Simulation summary

Formula & Space group & Theory & Total magnetic moment per atom [μB per atom] \\
\hline
Bi1 C1 Ga1 O5 & P$\bar{1}$ & r²SCAN+rVV10 & 0.00 \\
Fe-Al-Sn compound Fe$_{2}$AlSn & P4/mmm & r²SCAN & 0.00 \\
V2Fe4ZnSi & P4/mmm & r²SCAN & 0.00 \\
Y$_{3}$S$_{5}$ (yttrium sulfide) & P2$_{1}$ & r²SCAN+rVV10 & 0.00 \\
La$_{4}$Cu$_{4}$O$_{9}$ (lanthanum copper oxide) & Pm & r²SCAN+U & 0.00 \\
Tl$_{2}$Cu$_{4}$Co$_{2}$S$_{5}$ (thallium copper cobalt sulfide) & I4/mmm & r²SCAN & 0.00 \\
2H-MoSe2 & P63/mmc & r²SCAN+rVV10 & 0.00 \\
ZnBe$_{3}$Mo$_{4}$N$_{8}$ (zinc beryllium molybdenum nitride) & Cm & GGA-PBEsol & 0.00 \\